First-principles data

Crystal	Symmetry	System	Functional	Remark	Result	experiment
PtZrVS6	P3m1	-	N12	doubtful: it includes the strain energy of another functional's geometry	formation energy per atom -0.74 eV per atom	-
Al7InN2P6	Pmm2	under uniaxial strain of +2.4% in the [010] direction	r2SCAN meta-GGA	-	a-axis length 3.711 angstrom; lattice parameter b 7.635 angstrom; lattice constant c 10.30 angstrom; ρ 2.944 g/cm^3; mean nearest-neighbour distance 2.181 angstrom; shortest Al–X distance (X in the first shell) 1.997 angstrom	-
Al2InGa5As7Sb	Pm	-	HSEsol	-	calculated electronic band gap 0.34 eV	-
HoSCl	Pmmn	under 2 GPa pressure	SOGGA	-	total magnetic moment per atom 1.33 μ_B/atom	-
InAu6Sr2	Fm-3m	-	MS1	-	formation energy per atom -0.55 eV per atom	-
FeCo8	I4/mmm	+1.6% uniaxial strain along [100]	rMS-RPBEl	-	calculated electronic band gap 0.00 eV	-
cubic K2TeBr6	Fm-3m	-3% uniaxial strain along [001]	HSE06 hybrid DFT	-	calculated minimum direct energy gap 2.865 eV; harmonic mean of the directional hole effective masses 1.236 m_0; total energy per atom referenced to zero strain 1.080 meV/atom; uniaxial stress σ (positive in tension) -0.311 GPa	-
SiO2 (silicon dioxide)	P6322	under uniaxial strain of -2.4% in the [11-20] direction	GGA-PBEsol	-	E_onset (α = 10 μm⁻¹) 7.719 eV; reflectivity R(λ = 589 nm) 4.176 %; refractive index at a wavelength of 589 nm 1.514; optical extinction coefficient at a wavelength of 589 nm 0.000; refractive index at a wavelength of 193 nm 1.690; optical extinction coefficient at a wavelength of 193 nm 0.003	unstrained SiO2 (quartz, P3121): refractive index 1.544 (at 589 nm, birefringent)